DFT results

formula, symmetry, functional, result
TlPb2Br5 (thallium lead bromide), I4/mcm, r²SCAN+rVV10, nearest neighbours (Pb–Br) 2.93 Å; nearest neighbours (Tl–Br) 3.51 Å
Zr4IrPt, P4/mcc, r2SCAN, nearest neighbours (Pt–Pt) 2.80 Å; nearest neighbours (Zr–Ir) 2.80 Å